formula	symmetry	system	theory	result
Ag3Pd	Pmm2	(001) slab, sites: 1	RPA, on RPBE's structures	hydrogen adsorption energy in the random phase approximation -0.44 eV
Hf2Ac2O7	Fd-3m	-	r²SCAN	enthalpy of formation -3.81 eV per atom
CaPb2Y7Bi6Te24	R3m	(0001) surface	r2SCAN+rVV10	γ_surf 0.14 J/m2
Y4O4TeF2	R-3m	-	r²SCAN	total magnetic moment per atom 0.00 Bohr magnetons per atom